With DFT-PBE, we obtain for La2As (I4/mmm) a theoretical band gap of 0.00 eV.